DFT results

Calculations on monoclinic Ca$_{2}$Mn$_{3}$O$_{8}$ (C2/m) with r2SCAN+U yield a distance to the convex hull of 0.0 meV/atom and a D$_{calc}$ of 4.13 g cm⁻³.
With r2SCAN meta-GGA, we obtain for Ba3W2O9 (R-3c) (at 300 K) an ω at 50% κ$_{ph}$ accumulation of 40 cm⁻¹ and an ω at 90% κ$_{ph}$ accumulation of 232 cm⁻¹.